HSE06 with spin-orbit coupling where it matters, at 300 K gives LiAlW2N4 (#58) (carriers: holes) a HSE06 hole DOS mass of 0.44 m₀.

HSE predicts that perovskite mercury titanate (#167) has a HSE06 hole DOS mass of 2.84 m₀, a hole Fermi surface complexity factor (HSE06) of 1.1, a mh* in the lightest direction (HSE06) of 2.45 m₀, a maximum effective mass of holes over all directions with the HSE06 hybrid functional of 3.23 m₀, a smallest HSE06 direct gap between the top two valence bands near the band edge of 0.08 eV and an assured Nv*K* for holes (HSE06) of 1.1.

HSE06 with spin-orbit coupling where it matters, at 300 K predicts that Ag2MgTe2 (P-3m1) has a HSE06 hole DOS mass of 1.70 m₀ and an n-type DOS effective mass md* at the HSE06 level of 0.77 m₀.

HSE06 with spin-orbit coupling where it matters, at 300 K gives ordered Cs0.75K0.25Se (#71) a HSE06 hole DOS mass of 3.95 m₀.

HSE06 with spin-orbit coupling where it matters, at 300 K predicts that Y2InN3 (#71) has a HSE06 hole DOS mass of 1.92 m₀.

HSE06 with spin-orbit coupling where it matters, at 300 K predicts that YMoB4 (Pbam) has a HSE06 hole DOS mass of 1.47 m₀.

HSE06 with spin-orbit coupling where it matters, at 300 K predicts that Si4BC4P (#160) has a HSE06 hole DOS mass of 1.37 m₀.

HSE06 with spin-orbit coupling where it matters, at 300 K predicts that Al2GeSe (#26) has a HSE06 hole DOS mass of 1.19 m₀.